Simulation summary

strontium titanate (100) (Pm-3m) on top of tungsten mononitride (10-10) (P-6m2); r²SCAN+rVV10 (remark: this method missed its lab check); optical dielectric constant of the film's bulk crystal along the film normal 5.65
strontium titanate (110) (Pm-3m) (distorted by relaxation) on top of iridium oxide (100) (P42/mnm); r²SCAN+rVV10 (remark: this method missed its lab check); optical dielectric constant of the film's bulk crystal along the film normal 5.65